amorphous In-Ga-Zn oxide (In:Ga:Zn = 2:1:3), metal with the most spin at an O vacancy holding one H (charge 0; with one electron trapped on metals)
functional: LAK on r²SCAN geometries
remark: not checked against measurements; a learned potential made the glass; the isotropic part lacks core polarization; such forms are almost never the stable ones; most sites may ionize in a larger cell; some sites aren't minima in HSE06; some sites have a separate and much higher structure than the next lower charge's
¹¹⁵In isotropic hyperfine interaction, mean over 6 In sites: 3302 MHz
minimum isotropic ¹¹⁵In hyperfine coupling constant among 6 sites where that atom is In: 1651 MHz
isotropic hyperfine coupling constant (hfcc) of indium-115, maximum for the 6 sites in which that atom is indium: 5365 MHz
1σ scatter of the ¹¹⁵In Fermi contact term A_iso across 6 sites where that is In: 1463 MHz

shorted metal-ferroelectric-metal structure of Pca2_1 Hf₀.₅Zr₀.₅O₂(001) with Ti-terminated TiN(111) as top and bottom electrodes, 8 cation planes thick, ordered alloy, rock-salt TiN strained to fit the film, single domain, polarization counted from cubic fluorite, with Ga in place of all the outermost cations and 1/2 O removed for each outermost cation at its top interface, at the bottom electrode
functional: RPBE on r²SCAN+rVV10 geometries
remark: the same calculation in r2SCAN+rVV10 missed its lab check; an interface reacted; includes any change in the interface's bonding
change in electron Schottky barrier height on polarization reversal (P away from minus toward the electrode): 0.58 eV